{"formula": "Si(100)-(2×1) with H-Si-Si-H surface dimers", "case": "reaction Si-H* + NiCp2 → Si-Ni(C5H5)* + CpH (ligand exchange on a hydrogen-ended surface), surface cell area 1.18 nm²", "xc": "r2SCAN+rVV10", "length of the new Ni-Si bond in the product [Å]": 2.28}